clean Si(111)-2×2 with adatoms, reaction SiCl4(g) → SiCl3* + Cl* (dissociative adsorption; SiCl3 goes to the Si rest atom and Cl to the Si adatom) at an adatom and the nearest rest atom (bare Si and bare Si), 1.54 nm² cell; transition-state theory on rev-vdW-DF2//r²SCAN+rVV10 (remark: r2SCAN+rVV10 missed its lab check on barriers; the saddle may be that of another motion; this method's largest rise lies between other states); log10 of the rate of crossing the barrier in s⁻¹ (from the gas at 1 Torr, per free site, 400 °C): 3.1; log10 of the rate of crossing the barrier in s⁻¹ (from the gas at 1 Torr, per free site, 600 °C): 2.8; log10 of the rate of crossing the barrier in s⁻¹ (from the gas at 1 Torr, per free site, 800 °C): 2.6; log10 of the rate of crossing the barrier in s⁻¹ (from the gas at 1 Torr, per free site, 1000 °C): 2.5; log10 of the rate constant of crossing the barrier in s⁻¹ (from the adsorbed state, 400 °C): 10.2; log10 of the rate constant of crossing the barrier in s⁻¹ (from the adsorbed state, 600 °C): 10.5
hydroxylated α-cristobalite SiO<sub>2</sub>(101) with 4.9 single silanols per nm², reaction O-Co(C5H5)* + N2H4 → O-Co(NHNH2)* + CpH (co-reactant's ligand exchange; following O-H* + CoCp2 → O-Co(C5H5)* + CpH; the grafted Co is bonded to one O and one OH of the surface), 1.63 nm² cell; transition-state theory on rev-vdW-DF2//r²SCAN+rVV10 (remark: r2SCAN+rVV10 missed its lab check on barriers; a lower path may exist; a spin crossing wasn't calculated; its electronic state is in doubt; the products lie above the transition state; the reference surface isn't in its lowest form); log10 of the rate of crossing the barrier in s⁻¹ (from the gas at 1 Torr, per free site, 400 °C): 2.8
slab of Ge(111) whose top-layer atoms are each capped with one H, etch step (*Ge)2GeBr2 + HBr(g) → (*Ge)GeBr3 + *GeH (HBr breaking the Ge-Ge back bond; once the site has reacted with 1 HBr), 1.25 nm² cell; transition-state theory on r²SCAN+rVV10 (remark: this method missed its lab check on barriers); log10 of the rate of crossing the barrier in s⁻¹ (from the gas at 1 Torr, per free site, 25 °C): -20.0; log10 of the rate of crossing the barrier in s⁻¹ (from the gas at 1 Torr, per free site, 250 °C): -10.0; log10 of the rate of crossing the barrier in s⁻¹ (from the gas at 1 Torr, per free site, 600 °C): -4.5; log10 of the rate constant of crossing the barrier in s⁻¹ (from the adsorbed state, 25 °C): -14.3; log10 of the rate constant of crossing the barrier in s⁻¹ (from the adsorbed state, 250 °C): -2.6; log10 of the rate constant of crossing the barrier in s⁻¹ (from the adsorbed state, 600 °C): 3.6
Si<sub>3</sub>N<sub>4</sub>(0001) (beta phase) with surface concentrations of 6.0 × 10¹⁴ F/cm² and 6.0 × 10¹⁴ NH/cm², ligand transfer F* + SOCl2 → Cl* + SOFCl, which hands Cl to a top Si atom (originally bonded to 3 N and 1 F), 1.50 nm² cell; transition-state theory on RPBE//r²SCAN+rVV10 (remark: r2SCAN+rVV10 missed its lab check on barriers; a lower path may exist); log10 of the rate of crossing the barrier in s⁻¹ (from the gas at 1 Torr, per free site, 150 °C): -39.0; log10 of the rate of crossing the barrier in s⁻¹ (from the gas at 1 Torr, per free site, 250 °C): -31.5; log10 of the rate of crossing the barrier in s⁻¹ (from the gas at 1 Torr, per free site, 350 °C): -26.3
F/Si<sub>0.5</sub>Ge<sub>0.5</sub>(100)-(2×1) at a coverage of one F on each dimer atom, etch step (*Ge)(*Si)GeF2 + HF(g) → (*Si)GeF3 + *GeH (HF breaking the Ge-Ge back bond; once the site has reacted with 1 F2), at the Ge that starts bonded to F at 1.72, F at 1.78, Si at 2.40 and Ge at 2.43 Å, whose 2.43 Å bond breaks, 1.22 nm² cell; transition-state theory on HSE06-D3(BJ)//r²SCAN+rVV10 (remark: r2SCAN+rVV10 missed its lab check on barriers; one random arrangement of the alloy); log10 of the rate of crossing the barrier in s⁻¹ (from the gas at 1 Torr, per free site, 25 °C): -24.4; log10 of the rate of crossing the barrier in s⁻¹ (from the gas at 1 Torr, per free site, 250 °C): -12.8; log10 of the rate of crossing the barrier in s⁻¹ (from the gas at 1 Torr, per free site, 600 °C): -6.5; log10 of the rate constant of crossing the barrier in s⁻¹ (from the adsorbed state, 25 °C): -21.2; log10 of the rate constant of crossing the barrier in s⁻¹ (from the adsorbed state, 250 °C): -6.8; log10 of the rate constant of crossing the barrier in s⁻¹ (from the adsorbed state, 600 °C): 0.9
chlorinated α-Al<sub>2</sub>O<sub>3</sub>(0001) (5.1 nm⁻² terminal Cl, 5.1 nm⁻² bridging OH), reaction O-H* + BCl3 → O-BCl2* + HCl (first ligand exchange), 1.37 nm² cell; transition-state theory on r²SCAN+rVV10 (remark: this method missed its lab check on barriers); log10 of the rate of crossing the barrier in s⁻¹ (from the gas at 1 Torr, per free site, 100 °C): -18.8; log10 of the rate of crossing the barrier in s⁻¹ (from the gas at 1 Torr, per free site, 200 °C): -14.2; log10 of the rate of crossing the barrier in s⁻¹ (from the gas at 1 Torr, per free site, 300 °C): -11.1; log10 of the rate of crossing the barrier in s⁻¹ (from the gas at 1 Torr, per free site, 400 °C): -8.9; log10 of the rate constant of crossing the barrier in s⁻¹ (from the adsorbed state, 100 °C): -10.6; log10 of the rate constant of crossing the barrier in s⁻¹ (from the adsorbed state, 200 °C): -5.5
otherwise H-covered cubic SiC(001)-2×1 (3C polytype), reaction H(g) + CH3* → CH4(g) (abstraction by a radical) at a surface Si atom, a neighbouring Si bears H, 1.52 nm² cell; transition-state theory on HSE06-D3(BJ)//r²SCAN+rVV10 (remark: r2SCAN+rVV10 missed its lab check on barriers; a higher saddle may lie on the way); log10 of the rate of crossing the barrier in s⁻¹ (from the gas at 1 Torr, per free site, 1100 °C): 2.1; log10 of the rate of crossing the barrier in s⁻¹ (from the gas at 1 Torr, per free site, 1350 °C): 2.6; log10 of the rate of crossing the barrier in s⁻¹ (from the gas at 1 Torr, per free site, 1600 °C): 3.0
clean GaAs(110) surface, reaction Si2H6(g) → SiH3* + SiH3* (dissociative adsorption; SiH3 goes to the Ga atom and SiH3 to the As atom) at two bonded surface atoms (bare Ga and bare As), 1.35 nm² cell; transition-state theory on r²SCAN+rVV10 (remark: this method missed its lab check on barriers); log10 of the rate of crossing the barrier in s⁻¹ (from the gas at 1 Torr, per free site, 400 °C): -4.6; log10 of the rate of crossing the barrier in s⁻¹ (from the gas at 1 Torr, per free site, 550 °C): -3.4; log10 of the rate of crossing the barrier in s⁻¹ (from the gas at 1 Torr, per free site, 700 °C): -2.6; log10 of the rate constant of crossing the barrier in s⁻¹ (from the adsorbed state, 400 °C): 2.8; log10 of the rate constant of crossing the barrier in s⁻¹ (from the adsorbed state, 550 °C): 4.5; log10 of the rate constant of crossing the barrier in s⁻¹ (from the adsorbed state, 700 °C): 5.6